Calculated properties

We ran PBEsol ΔSCF on r2SCAN+rVV10 geometries on a Si atom (bonded to 2 H, and to 2 Si of the surface) of intact adsorbed SiH2 on p(2×2) asymmetric-dimer reconstruction of clean Si(100) (θ = 0.85 nm⁻²) (remark: its lab check passed, but had no case like this) and found that its Si 2p3/2 XPS peak position on a binding-energy scale zeroed at the adsorbate-free surface's vacuum level and calibrated with one measured line is 104.78 eV and its Si 2p3/2 CLS relative to the substrate component is 0.44 eV.
We ran r2SCAN ΔSCF on r2SCAN+rVV10 geometries on a surface Si atom (bonded to 3 O, and to O of the adsorbate; 1.5 Å below the adsorbate-free surface's top heavy atom) beside reacted Si(OEt)4 (split into C6H15O3Si (on O) and C2H5O (on Si)) on dehydrated a-SiO<sub>2</sub> (strained, exposed Si sites, 1.4 free OH nm⁻²) (θ = 0.69 nm⁻²) (remark: its lab check passed, but had no case like this; one small patch, and a learned potential made the glass; the surface is metastable, as it has a lower form; other products may be lower) and found that its Si 2p3/2 XPS peak position on a binding-energy scale zeroed at the adsorbate-free surface's vacuum level and calibrated with one measured line is 109.03 eV, its Si 2p3/2 CLS relative to the substrate component is 0.22 eV, its Si 2p3/2 BE shift from the substrate line (initial-state part only) is 0.33 eV and its screening component of the substrate-referenced silicon 2p3/2 binding-energy shift is -0.11 eV.